formula; space group; functional; bulk modulus B0 [GPa]
Be2Ga2SnO7; Cmc21; DFT-r2SCAN; 174
Mn6Sb2S9; P-31m, No. 162; r2SCAN+rVV10; 72
aluminum tantalate; C2/m, No. 12; DFT-r2SCAN; 202
Hg2Te; P-3m1, No. 164; DFT-r2SCAN; 45
Ra2Pd2Au; Cmce, No. 64; DFT-r2SCAN; 50
MnFeSi4; Cmce, No. 64; DFT-r2SCAN; 175
Zr6Ta2O17; Ima2; DFT-r2SCAN; 207
Sc2Fe3Co; P4332; DFT-r2SCAN; 127
Li2GeSe3; Amm2, No. 38; r2SCAN+rVV10; 35
Cu(CO)(PF6); P2_13, No. 198; r2SCAN+U+rVV10; 17
Cs2ZnTe2; Ibam, No. 72; r2SCAN+rVV10; 18
η-W6Fe6C; -; DFT-r2SCAN; 264